gaseous MoCl3 / PBE0-D3(BJ) / interatomic distance between the central molybdenum atom and the chlorine atom of the ligand: 2.239 angstrom / intrinsic atomic orbital (IAO) charge of the central Mo atom: 1.01 e / q(Mo) of the central atom from Bader analysis: 1.56 e